r2SCAN predicts that a (11-2)-oriented monoclinic Ni7Co3 surface (C2/m) has a surface energy per unit area of 2.18 J/m2. an optimally tuned hybrid (PBE-based, with a spin-orbit correction) gives triclinic Pb2B2O5 (P1) a computed energy difference ΔE_g between the smallest direct and fundamental band gaps using the optimally tuned (OT) hybrid of 0.13 eV. PBEsol predicts that a (103)-oriented tetragonal CuWTi surface (P4/nmm) has a work function of 4.51 eV. anisotropic Eliashberg theory in r2SCAN predicts that rhombohedral Al3CuSc2 (R-3m) has an anisotropic Eliashberg T_c (r2SCAN, with any spin-orbit correction) of 0.0 K. r2SCAN+D4 predicts that orthorhombic SiSe (Pnma) has a mass density of 4.05 g/cm^3 and an energy relative to competing phases of 398 meV per atom. HSE06 predicts that wurtz-stannite FeCu2SiS4 has a computed direct band gap of 2.61 eV. r2SCAN predicts that rhombohedral Al8MgCa3 (R3m) has a defect-free London length λ_L calculated with r2SCAN, including the spin-orbit correction if any of 39 nm, a ξ_0 (clean limit, r2SCAN + any SOC correction) of 1226 nm, a λ × mean-squared phonon energy from r2SCAN (SOC correction included, if any) of 267 meV² and a logarithmic moment ω_log of the Eliashberg spectral function at the r2SCAN level, after any spin-orbit correction of 22.1 meV. r2SCAN+rVV10, from the Fermi surface gives monoclinic CoNi2Se4 (Cm) an average Drude plasma frequency of 2.95 eV.